Simulation summary

orthorhombic Sr2HfTiO6 [Pmm2, no. 25]; SevenNet-0 (machine-learned potential); volume per atom 13.4 Å³/atom
In2GaP3 [Imm2], -2.4% uniaxial strain along [001], other dimensions held; r²SCAN; lowest zone-center optical phonon frequency (negative if imaginary) 70.00 1/cm
Li2NbAsO6 [R3]; HSE06@PBE; computed band-gap energy 4.86 eV
trigonal NbMo7N8 [P3m1, no. 156], -3% uniaxial strain along [0001], other dimensions held; PBE; average nearest-neighbour interatomic distance 2.140 Å; shortest Mo–neighbor distance in the first coordination shell 2.134 Å; longest Mo bond length in the first coordination shell 2.187 Å
PbSe, sheet; PBE (remark: doubtful); valence band maximum below the vacuum level 4.64 eV
monoclinic Ga3AlO6 [Cm, no. 8], +3% uniaxial strain along [001], other dimensions held; GFN1-xTB (tight binding); E(ε) − E(0) 5.838 meV per atom; σ (uniaxial, tension positive) 5.248 GPa
rhombohedral BaSiN2 [R3m, no. 160]; LDA (remark: doubtful: it includes the strain energy of another functional's geometry); enthalpy of formation -0.56 eV/atom
trigonal Hf3CN2 [P-3m1, no. 164]; PW91; electronic density of states near the Fermi level (within about 0.4 eV) 0.241 states/eV per atom